| Compound | Symmetry | Method | Theoretical E_CBM − E_VBM over the mesh k-points only (may exceed the true Eg, taken as 0 if below 0.1 eV) [eV] |
|---|---|---|---|
| Na2 Ni1 O4 Si1 | Pc | r²SCAN | 1.75 |
| F5 K2 Ni1 | C2/m | PBE+U | 2.42 |
| TaNbMnNi5 | P21/m | PBE | 0.00 |
| As5 Nb4 V2 | Ibam | PBE | 0.00 |